Al5PAs3Sb (Imm2), -1.2% biaxial strain in the (001) plane / TPSS / computed smallest direct gap: 1.201 eV
Nb2MoSi6 (C222) / r2SCAN / computed band gap: 0.00 eV
GeSi3O8 (Cmmm), +2.4% biaxial strain in the (001) plane / rigid-ion Morse (force field) / volume: 8.9 Å³ per atom
ordered W0.5Mo0.5 (Cmme), at 12 GPa / PBEsol / longest distance from W to its first shell of neighbours: 2.706 Å / change in volume: -3.580 %
10H-ZnS, [1-100] axis strained uniaxially by -3% / PBEsol / computed smallest direct gap: 2.012 eV [experimental value: unstrained ZnS (sphalerite, F-43m): band gap 3.6 eV]
RbNaBi2F8 (P2/m) / PBEsol / density: 5.611 g/cm³ / mean distance to the nearest neighbour: 2.357 Å / lattice constant a: 7.143 Å / lattice constant b: 4.114 Å / lattice constant c: 7.281 Å / β of the conventional cell: 110.2 °
Ni3AlC (Pm-3m) / PET-OMat-S (machine-learned potential) / formation energy: -0.19 eV per atom
VCo2PtSi2 (P2_1/m) / PBEsol / mean distance from the Pt site to its 5 nearest neighbours: 2.511 Å
LiCdAuSn (F-43m) / PBEsol / elastic constant C44: 30.38 GPa / Poisson's ratio (Hill average): 0.430
HgIn2Te4 (Aem2) / LDA (remark: doubtful: it includes the strain energy of another functional's geometry) / energy relative to the I-4 order: 9.084 meV/atom
CdZn5O6 (P3m1), biaxially strained by -1% in the (0001) plane / HSE06@PBE / computed band gap: 1.70 eV
CdZnCl2Br2 (Cm), +3% biaxial strain in the (100) plane, other dimensions held / LDA (remark: doubtful) / hole mass (harmonic mean over directions): 1.512 m_e
Rb2Pd3Se4 (Fddd), [010] axis strained uniaxially by +1% / r2SCAN / longest distance from Pd to its first shell of neighbours: 2.479 Å
Al7N2P3As2 (Cm), at 6 GPa / LDA / computed smallest direct gap: 0.791 eV
CaZn2CdO4 (Pm) / PBEsol (remark: doubtful) / hole mass (harmonic mean over directions): 1.755 m_e
D023 ZrAl3 (I4/mmm), +2% biaxial strain in the (001) plane / r2SCAN / density of states within about 0.2 eV of the Fermi level: 0.270 states/eV per atom / energy relative to the unstrained cell: 11.20 meV/atom / mean in-plane stress, positive in tension: 4.910 GPa